Q: What does B3LYP-D4/C-PCM give for the second intermediate in the aqueous cleavage of the Al-O bond of [Al(OH)3-OSi(OH)3]⁻ (a cluster model of a silicate of Al) by HF2⁻ (3 further explicit waters, etchant at 1 mol/L, a path on which the metal first binds the new group; at this point: with the bond whole and a new group other than water on the metal) (remark: continuum solvation is poor at so high a charge)?
A: The Al-O distance (bond to the leaving group) is 1.795 Å.

Q: What does ωB97M-V//r²SCAN+rVV10 give for the reaction O-H* + Ru(acac)2(CO)2 → O-Ru(acac)(CO)2* + Hacac (Ru(acac)2(CO)2 = bis(acetylacetonato)dicarbonylruthenium) at a full inhibitor layer of (dimethylamino)trimethylsilane (bound by SiMe3(NMe2) + H* → SiC3H9* + C2H7N; 0.7 per nm²) on amorphous SiO$_{2}$ with a methylated surface, used as a model of SiOCH, having 2.8 Si-CH$_{3}$ and 1.4 OH per square nanometer (supercell area of 1.45 nm²) (remark: not checked against measurements; from a constrained structure, not a true saddle; one patch of a glass that a learned potential made; the slab may have a lower form; the top may be a constrained point on the way into the layer)?
A: The transition-state energy (relative to the separated reactants) is 1.06 eV and the shift of the transition-state energy by the inhibitor (inhibited less uninhibited surface, each at its best site) is 0.86 eV.